A substitutional Cr impurity at the Ga site (Cr<sub>Ga</sub>) in ZnInGaO<sub>4</sub> (IGZO) [R3m] (ordered structure, charge state +1, 2 unpaired electrons, phonon-carrier scattering neglected, defect concentration 1×10²⁰ cm⁻³, T = 300 K, RTA) was studied in HSE06 (partly with r2SCAN force constants) + T-matrix and Boltzmann transport (remark: the same calculation in r2SCAN missed its lab check on dopants that give free carriers; the defect's scattering is probably a little low; leaves out scattering by the defect's spin or reorientation; the real, disordered material conducts heat much less well), where its phonon mean free path (below which 50% of the heat is carried) equals 160 nm.